Calculations on the (110) facet of perovskite-type Rh$_{3}$YB with r2SCAN+rVV10 yield a γ$_{surf}$ of 2.54 J/m^2.